First-principles data

the reaction RhCl(CO)2* → RhCl(CO)* + CO* on Rh(111) precovered with 11.9 H per nm², 1.01 nm² cell / harmonic transition-state theory on RPBE//rev-vdW-DF2 (remark: may be too fast, as any rise to the separated fragments isn't counted) / log₁₀ of the forward rate constant k_f (s⁻¹) at 200 °C 10.3 / log₁₀ of the forward rate constant k_f (s⁻¹) at 300 °C 10.8 / log₁₀ of the forward rate constant k_f (s⁻¹) at 400 °C 11.1 / log10 of the reactive uptake coefficient at 300 °C, excluding site blocking by the layer 0.0
5-layer stack of MoS2 in AbA CaC AcA CaC AcA stacking, anion positions in capital letters, lowest atomic plane first / DFT-LDA (remark: not checked against measurements) / separation of the closest atomic planes of layers 1 and 2 (numbered bottom to top) 2.896 Å / separation of the closest atomic planes of layers 2 and 3 (numbered bottom to top) 2.929 Å / separation of the closest atomic planes of layers 3 and 4 (numbered bottom to top) 2.929 Å / separation of the closest atomic planes of layers 4 and 5 (numbered bottom to top) 2.925 Å
polar orthorhombic (Pca21) Hf0.5Zr0.5O2 with Ca on 6.25% of the cation sites and Nb on 12.5% of the cation sites, stress-free, one quasi-random Hf13Zr13Nb4Ca2O64 cell, uniform polarization reversal with oxygen crossing the cation planes, through Pbcm / GGA-PBEsol (remark: the same calculation in r2SCAN+rVV10 missed its lab check; real films switch at far lower fields) / intrinsic coercive field for forward switching, from the steepest slope of the energy path 17.1 MV/cm / ideal coercive field from the steepest point of the switching energy profile, backward 20.9 MV/cm
lone Ru adatom at an A step (square microfacet) of Ru(0001), with Bi at every third step-edge site / transition-state theory on PBEsol (remark: the same calculation in r2SCAN+rVV10 missed its lab check on barriers; the adatom is metastable, as it's lower once it enters or rearranges the surface; functionals disagree on its spin; the added element's arrangement is assumed) / jump rate per path parallel to the step at its foot, 25 °C 2.4e-17 s⁻¹ / jump rate per path parallel to the step at its foot, 100 °C 1.9e-11 s⁻¹ / jump rate per path parallel to the step at its foot, 250 °C 0.00011 s⁻¹ / jump rate per path parallel to the step at its foot, 400 °C 0.58 s⁻¹
polar o-Hf0.5Zr0.5O2 with 3.12% of the cations replaced by Mg and 1.56% of the O sites left vacant as compensation, (001) layer biaxially strained by -2%, one Zr16Hf15MgO63 quasirandom cell, no configurational averaging / r2SCAN+rVV10 (remark: not checked against measurements) / direction-averaged clamped-strain static permittivity 21.6 / clamped out-of-plane dielectric constant of the film (static) 24.2 / mean optical dielectric constant 4.84 / ε_11^S (static, a = long axis) 18.6 / constant-strain static dielectric constant, b-axis component 22.0 / static dielectric constant parallel to the polarization axis c at constant strain 24.2
amorphous HfO2 with 6.7 OH per nm², reaction O-H* + HfI4 → O-HfI3* + HI at a full inhibitor layer of trimethoxy(propyl)silane (bound by Si(nPr)(OMe)3 + H* → SiC5H13O2* + CH4O; 2.5 per nm²), less one molecule per cell,, 1.19 nm² cell, gas at 10 Pa / transition-state theory on HSE06-D3(BJ)//r2SCAN+rVV10 (remark: not checked against measurements; from a constrained structure, not a true saddle; one patch of a glass that a learned potential made; the constraint may raise the top; the true top may be higher; with estimated vibrations) / log10 of the net turnover frequency in s⁻¹ at 150 °C, neglecting competing reactions -2.2 / log10 of the net turnover frequency in s⁻¹ at 250 °C, neglecting competing reactions 0.7 / log10 of the net turnover frequency in s⁻¹ at 350 °C, neglecting competing reactions 2.5
SnF4(001), reaction Sn* + F* + HNMe2(g) → Sn(NMe2)* + HF(g) at a top Sn atom (originally bonded to 6 F), 1.65 nm² cell / RPBE//r2SCAN+rVV10 (remark: not checked against measurements) / ligand-uptake reaction energy 0.44 eV
uncovered (111) face of aluminum, Mo atom (in Cl2MoO2; bonded to 2 Cl and 2 O, and to 3 Al of the surface) of reacted MoO2Cl2 (split into ClMo (on Al), 2 × O (on Al) and Cl (on Al)), θ = 0.91 nm⁻² / PBEsol ΔSCF on r2SCAN+rVV10 geometries (remark: its lab check passed, but had no case like this; its calibration, in a metal, may not carry over; other products may be lower; less sure for a transition metal in a compound) / molybdenum 3d5/2 electron binding energy below the Fermi level after calibration against a single experimental peak 227.55 eV
monoclinic As2Se3 (P21/c), interstitial Si, with the pure elements as reservoirs / HSE06 hybrid DFT (remark: a lower state may be missing; not checked against measurements) / formation energy with the Fermi level at midgap 0.86 eV / energetically most favorable charge state, Fermi level halfway between VBM and CBM 0.00 e / defect formation energy of the +2 charge state for E_F at the valence band edge -0.82 eV / defect formation energy of the 0 charge state for E_F at the valence band edge 0.86 eV
aqueous cleavage of the Si-Si bond of Si(OH)-Si at a corner of a ten-atom cage cut from silicon and capped with H, as on a (111) face (a cluster model of silicon) by water, associative mechanism, in pure water, 3 extra water molecules treated explicitly / r2SCAN-D4/SMD//B3LYP-D4 (remark: this method missed its lab check) / activation free energy at 25 °C (largest rise from the reactants or any earlier minimum) 96.9 kJ/mol / log10 k (Eyring, per bond, k in s⁻¹, 25 °C, pure water) -4.2
RuSi thermal ALD (Ru3(CO)12/purge/SiH3Cl/purge) on RuSi(110) (CsCl-type, Ru/Si-terminated), doses: 10 Pa for 2 s then 100 Pa for 10 s, with 5 s purges / a mean-field microkinetic model on r2SCAN+rVV10//rev-vdW-DF2 (worse than guessing on published processes) (remark: this model missed its lab check; growth from the precursor alone may be false; the model has no sink for the precursor's carbon, so any that stays limits growth; saturation is unsure, as dense layers rebuild the surface; no growth of RuSi, with solid SiC favoured; that may be false, as this functional puts deposition too far uphill; not yet steady) / net areal density of Ru atoms added per cycle at 100 °C 0.11 atoms/nm² / net areal density of Si atoms added per cycle at 100 °C 0.00 atoms/nm²
platinum (Fm-3m, cubic), suspended 0.86 nm diameter [100]-oriented nanowire, 15 atoms per period / GGA-PBEsol (remark: this method missed its lab check on elements' work functions) / electron work function 5.38 eV
clean (110) facet of W, reaction Mo(C6H6)2 → C12H11Mo* + H* (by C-H scission) at a full inhibitor layer of aniline (bound by aniline → C6H6N* + ½ H2; 2.0 per nm²), A = 1.48 nm² per cell / rev-vdW-DF2//r2SCAN+rVV10 (remark: not checked against measurements; a spectator ligand has slipped on or left its metal; a structure isn't fully relaxed; an unconfirmed saddle; other bonds change too) / ΔE_TS (vs. separated reactants) 0.62 eV / inhibitor-induced shift in transition-state energy (inhibited minus uninhibited surface, each at its best site) 3.81 eV
gas-phase reaction Al(N(CH3)2)F2 → AlHF2 + CH3NCH2 / rev-vdW-DF2//PBE0-D3(BJ) (remark: the same calculation in ωB97M-V missed its lab check on main-group barriers; the saddle lies below the separated products) / activation enthalpy ΔH‡ at 298 K, one step 141.3 kJ/mol
Al(CH3CH(CH2)CH3)F* → Al(CH3CH(CH2)CH3)* + F* on the Al-terminated γ-TiAl(110) surface / harmonic transition-state theory on optB88-vdW//rev-vdW-DF2 (remark: the same calculation in rev-vdW-DF2 missed its lab check on barriers) / log₁₀ of the forward rate constant k_f (s⁻¹) at 200 °C 8.6 / log₁₀ of the forward rate constant k_f (s⁻¹) at 300 °C 9.4 / log₁₀ of the forward rate constant k_f (s⁻¹) at 400 °C 9.9 / log10 k_b (s⁻¹ per site, unit coverages) at 300 °C 11.9
wurtzite BeO, 180° domain wall, (21-30) wall plane, at -4% biaxial strain transverse to the polar axis, IDB* domain wall, kink-to-kink distance 2½ cells, step carried by the kinks already present / r2SCAN+rVV10 (remark: not checked against measurements) / domain wall energy 307.4 mJ/m² / energy barrier for domain-wall motion by one step, per unit area 256.6 mJ/m² / critical electric field for barrier-free rigid-wall translation at 0 K 40 MV/cm / polarisation difference between the two domains separated by the wall 275.4 μC/cm2
a-In-Zn-O (cation ratio In:Zn = 5:1), In atom (bonded to 6 O; 3.72 Å from the defect) at interstitial H (charge -1; as H on metal; nearest metals Zn at 1.6 Å, In at 1.9 Å, In at 2.9 Å, Zn at 3.1 Å and In at 3.5 Å) / HSE06 on r2SCAN geometries (remark: such values missed their lab check, which had only other elements; a learned potential made the glass; usually not the lowest form at this charge) / C_Q (e²qQ/h) of ¹¹⁵In 265 MHz
InGaZnO4 in the amorphous state, O atom (bonded to 1 In, 1 Ga and 2 Zn at 1.85 to 2.53 Å), sample 8, generated by quenching, no defect introduced / r2SCAN meta-GGA (remark: such values missed their lab check; a learned potential made the glass) / ¹⁷O QCC (C_Q) -2.85 MHz / quadrupolar asymmetry parameter η_Q 0.66
Si(NHSiH3)2(OH)-NHSiH3 (silicon nitride cluster model) + NH2O⁻ in water at the first intermediate of Si-N cleavage, 3 further explicit waters, etchant at 1 mol/L, associative path; at this point: adduct / ωB97M-V/SMD//B3LYP-D4 / Wiberg bond order (WBO) of the silicon–nitrogen bond to the leaving group 0.60 / IAO charge on the central Si atom 1.71 e / intrinsic atomic orbital (IAO) charge of the departing nitrogen -1.16 e
NH3 adsorbed on chlorinated α-Al2O3(0001), with 5.1 terminal Cl and 5.1 bridging OH per nm², coverage 0.73 per nm², intact / r2SCAN+rVV10 (remark: not checked against measurements; at best metastable, as a reacted form is lower in r2SCAN+rVV10) / adsorption energy E_ads (negative = exothermic) -1.03 eV
iridium (Fm-3m, cubic), substitutional Be solute on the Ir site at a coherent (111) twin boundary / r2SCAN meta-GGA (remark: this method missed its lab check) / Δγ per 1% of sites (dilute random solution estimate) -9.5 mJ/m²
tungstia (P2_1/c, monoclinic), Mo_{W}, chemical potentials referenced to the elemental phases / r2SCAN with HSE06 band edges (remark: not checked against measurements) / formation energy with the Fermi level at midgap 1.05 eV / energetically most favorable charge state, Fermi level halfway between VBM and CBM 0.00 e
an O vacancy in amorphous In-Ga-Zn oxide (In:Ga:Zn = 3:2:1), 174-atom sample no. 5 / DD-PBE0 + transition-state theory with r2SCAN prefactors (remark: a learned potential made the glass; not checked against measurements) / log10 of the effective defect diffusivity in cm²/s at 100 °C, Fermi level at the conduction band minimum, including trapping at charge 0 -26.0 / log10 of the effective defect diffusivity in cm²/s at 200 °C, Fermi level at the conduction band minimum, including trapping at charge 0 -20.6 / log10 of the effective defect diffusivity in cm²/s at 300 °C, Fermi level at the conduction band minimum, including trapping at charge 0 -17.0 / log10 of the effective defect diffusivity in cm²/s at 400 °C, Fermi level at the conduction band minimum, including trapping at charge 0 -14.5
Cu(C2H4) on Al-terminated θ-CuAl2(001) / rev-vdW-DF2 (remark: this method missed its lab check; some starts fell apart, so it may be short-lived) / formation energy relative to Cu(s), CH4(g) and H2(g) 1.75 eV
a-SiO2 with a surface OH coverage of 4.1 per nm², reaction CHO2* + H2 → HCOOH + H* at a full inhibitor layer of HCOOH (bound by HCOOH + OH* → CHO2* + H2O; 4.1 per nm²), 1.45 nm² supercell, gas pressure 10 Pa / transition-state theory on rev-vdW-DF2//r2SCAN+rVV10 (remark: r2SCAN+rVV10 missed its lab check on layers' densities and losses; one patch of a glass that a learned potential made; the loss may only thin the layer; the slab has a lower form) / log10 of the net turnover frequency in s⁻¹ at 150 °C, neglecting competing reactions -11.8 / log10 of the net turnover frequency in s⁻¹ at 250 °C, neglecting competing reactions -9.2 / log10 of the net turnover frequency in s⁻¹ at 350 °C, neglecting competing reactions -7.5 / log10 of the net turnover frequency in s⁻¹ at 450 °C, neglecting competing reactions -6.2
Gd-doped wurtzite Al0.75Sc0.25N with Gd on 12.5% of cation sites, relaxed lattice parameters and positions (zero stress), one Al30Sc12Gd6N48 SQS, no configurational averaging / r2SCAN+rVV10 / crystallographic density 4.241 g/cm^3 / effective polar phonon frequency perpendicular to the c axis 569 cm^-1 / effective polar phonon frequency along c 453 cm^-1
gaseous BFI2, name: fluorodiiodoborane / binary-encounter-Bethe (BEB) theory on Hartree-Fock orbitals with an ωB97M-V threshold (remark: not checked against measurements) / electron-impact total ionization cross section (TICS) at 10 eV 0.0575 Å² / electron-impact total ionization cross section (TICS) at 12 eV 0.955 Å² / electron-impact total ionization cross section (TICS) at 15 eV 3.12 Å² / electron-impact total ionization cross section (TICS) at 20 eV 6.07 Å² / electron-impact total ionization cross section (TICS) at 30 eV 9.63 Å² / electron-impact total ionization cross section (TICS) at 50 eV 12.0 Å²
Al(C2H5)2(EtCp) adsorbed on Al/Ir-terminated IrAl(110) / rev-vdW-DF2 / ΔZPE of adsorption 0.01 eV / net atoms-in-molecules (AIM) charge of the adsorbate 0.04 e / work-function difference between the surface with and without the adsorbate, one adsorbate per 1.79 nm² -0.76 eV / top harmonic vibrational frequency of the adsorbed species 3056 cm^-1
sinoite (disilicon dinitride oxide), (O_{N} + V_{N}) complex, charge -1, spin 1/2, about C1 symmetry, nucleus: O with 2 Si at 1.63 to 1.65 Å, part of the defect, 2.59 Å from the atom with the most spin / HSE06 hybrid DFT / PAW-sphere p spin population of the atom 0.007 electrons
gaseous WOCl, name: chlorooxotungsten / ωB97X-D3(BJ) / harmonic vibrational frequency of mode 1 of 3 (ascending order) 126 cm^-1 / harmonic vibrational frequency of mode 2 of 3 (ascending order) 389 cm^-1 / harmonic vibrational frequency of mode 3 of 3 (ascending order) 1055 cm^-1
rutile TiO2, (100) film at +2% biaxial strain, space group Pnn2 / r2SCAN+rVV10 (remark: not checked against measurements) / average bond length at the Ti sites 1.962 Å / shortest Ti–X bond (X = any bonded atom) 1.908 Å / effective coordination number (ECN) of titanium 5.9 / greatest distance of any Ti atom from its ideal site 0.08 Å / greatest distance of any O atom from its ideal site 0.05 Å
gas-phase dissociation MoEtCl → MoCl + C2H5 / PBE0-D3(BJ)//ωB97X-D3(BJ) (remark: not checked against measurements) / energy required to break the bond at T = 0 K 2.45 eV